## Ge3P4 (space group P-43m), neutral Cu interstitial, 28-atom cell, Ge-rich
LDA results
remark: doubtful: it includes the strain energy of another functional's geometry
ΔE_f: -1.02 eV

## Ca4MgAg (space group P4/mmm), neutral native Ag interstitial (Ag_i), 24-atom supercell, referenced to the pure elements
PBEsol results
ΔE_f: 0.21 eV

## Pt4S4Se3Te (space group Pm), neutral S monovacancy (V_S) (site 3 of 4), 24-atom supercell, referenced to the pure elements
HSE06+D3(BJ) results
remark: doubtful: it includes the strain energy of another functional's geometry
ΔE_f: 2.63 eV

## Ga6AlAsSb6 (space group Imm2), neutral Al antisite on the Sb site (Al_Sb) (site 2 of 3), 28-atom supercell, referenced to the pure elements
PBEsol results
remark: doubtful
ΔE_f: 1.44 eV

## CaMgF4 (space group C2/c), neutral Cu at an interstitial site (Cu_i), 24-atom supercell, referenced to the pure elements
WC results
remark: doubtful: it includes the strain energy of another functional's geometry
ΔE_f: 5.19 eV

## Pd7InSb2 (space group I4/mmm), neutral Sb vacancy, 30-atom cell, from the pure elements
optB88-vdW results
remark: doubtful: it includes the strain energy of another functional's geometry
ΔE_f: 2.07 eV

## Ca2VO3 (space group C2/m), neutral O monovacancy (v_O) (next to 3 Ca and 3 V), 48-atom supercell, referenced to the pure elements
PBEsol results
ΔE_f: 5.80 eV

## CdIn2S2Se2 (space group C2), neutral Cd monovacancy (V_Cd), 35-atom supercell, referenced to the pure elements
r2SCAN results
ΔE_f: 4.00 eV

## CaPt4Si2 (space group P4_2/mnm), neutral native Si interstitial (Si_i), 28-atom supercell, referenced to the pure elements
OFR2 results
remark: doubtful: it includes the strain energy of another functional's geometry
ΔE_f: 1.62 eV

## Hf5TiN6 (space group P-6m2), neutral Ti monovacancy (V_Ti), 48-atom supercell, referenced to the pure elements
SevenNet-0 (machine-learned potential) results
ΔE_f: 4.13 eV

## CaMn2NAs (space group Cmcm), neutral As antisite on the N site (As_N), 30-atom supercell, referenced to the pure elements
r2SCAN results
ΔE_f: 1.34 eV

## MgLaCuZn (space group F-43m), neutral Cu antisite on the Mg site (Cu_Mg), 32-atom supercell, referenced to the pure elements
rMS-RPBEl results
remark: doubtful: it includes the strain energy of another functional's geometry
ΔE_f: 1.06 eV

## Ca3YPt4 (space group I4/mmm), neutral Ca antisite on the Y site (Ca_Y), 32-atom supercell, referenced to the pure elements
PET-OMat-S (machine-learned potential) results
ΔE_f: 0.89 eV

## Hf2Mo3Cr (space group R-3m), neutral Cr-on-Mo antisite, 24-atom cell, from the pure elements
r2SCAN results
ΔE_f: 0.51 eV

## La3NiAl5 (space group P31m), neutral Al monovacancy (V_Al) (6-fold site), 27-atom supercell, referenced to the pure elements
AM05 results
remark: doubtful: it includes the strain energy of another functional's geometry
ΔE_f: 1.94 eV

## La2Rh3PtP4 (space group C222), neutral Pt antisite on the Rh site (Pt_Rh) (4-fold site), 30-atom supercell, referenced to the pure elements
HSE06 results
remark: doubtful: it includes the strain energy of another functional's geometry
ΔE_f: -0.04 eV